DFT results

an ordered AgBr<sub>0.5</sub>I<sub>0.5</sub>(11-20) slab (R3m) (thickness t = 6.7 Å) was studied in HSE06@PBE, where its electron affinity χ equals 3.6 eV. Cd<sub>2</sub>ZnTe<sub>3</sub> (I-4m2) was studied in DFT-PBEsol, where its cell length a equals 4.489 Å and its cell parameter along the c axis equals 19.12 Å. Within MACE-MPA-0 (machine-learned potential), a neutral Mg-site vacancy (V<sub>Mg</sub>) (site 5 of 7) in Mg<sub>14</sub>HfSn (Amm2) (vs. pure elements, 32 atoms/cell) is found to have an E<sub>f</sub> of 0.9 eV. Within DFT (LDA), a ZnSiPAs(11-20) slab (R3m) (thickness t = 5.7 Å) is found to have an average distance from each atom to its closest neighbor of 2.247 Å, a slab thickness d between the centres of the outermost atoms of 4.394 Å and a smallest interatomic separation of 2.154 Å. a CoCu(11-20) slab (P-6m2) (thickness t = 3.7 Å) was studied in optB86b-vdW, where its electron work function equals 4.7 eV. Within DFT-HSE06, a sheet of MoSeTe (P3m1) (thickness of 2 layers) (remark: doubtful) is found to have an ionization potential of 5.8 eV. WSnS<sub>2</sub>Te<sub>2</sub> (Imm2) was studied in PET-MAD-S 1.6 (machine-learned potential), where its volume per atom equals 28 Å3/atom. Within DFT-r2SCAN, a neutral Ru antisite on the Cu site (Ru<sub>Cu</sub>) in BaCuRuAs<sub>2</sub> (I-4m2) (vs. pure elements, 25 atoms/cell) is found to have an E<sub>f</sub> of -1.0 eV. Within DFT-r2SCAN, Cd4HgZnSe3Te3 (Cm) is found to have a volume per atom of 31 Å3/atom. The (110) surface of V (Im-3m) (4.2 Å film) was studied in MACE-MPA-0 (machine-learned potential), where its surface energy γ equals 2.4 J m⁻². In experiments on V (bcc, Im-3m), the mean surface energy is 2.5 J/m². an indium phosphide(110) slab (thickness t = 8.3 Å) was studied in DFT-PBE, where its ionization potential equals 5.2 eV. In experiments on it, the ionisation energy is 5.69 eV ((110) face, photothreshold). Within WC, a fluorite-type PtSn<sub>2</sub>(111) slab (thickness t = 14.9 Å) is found to have a D(E) averaged from about 0.2 eV below to about 0.2 eV above E<sub>F</sub> of 0.478 states/eV per atom. As substituting for Si (next to 3 Mn and 6 Sc) in ScMnSi (P-62m) (16.7% As) was studied in DFT-PBE, where its D(E) averaged from about 0.4 eV below to about 0.4 eV above E<sub>F</sub> equals 0.584 states/eV per atom, its electron spin polarization in an energy window around E<sub>F</sub> equals -25.62 %, its net spin magnetic moment per cell equals 11.9 Bohr magnetons and its maximum site-projected spin moment equals 2.111 Bohr magnetons. A sheet of BiSb<sub>3</sub>Se<sub>3</sub>Te<sub>3</sub> (Pm) (1-layer) was studied in PBE+D3(BJ) (remark: doubtful), where its ionization potential equals 4.9 eV. Within PBE+D3(BJ), a sheet of ordered Hf<sub>0.75</sub>Zr<sub>0.25</sub>S<sub>2</sub> (P-3m1) (1-layer) is found to have an electron band mass of 0.41 m_0. Within DFT-PBE, a FeNi<sub>2</sub>(001) slab (I4/mmm) (thickness t = 5.3 Å) is found to have an average distance from each atom to its closest neighbor of 2.466 Å, a slab thickness d between the centres of the outermost atoms of 3.417 Å and a smallest interatomic separation of 2.466 Å.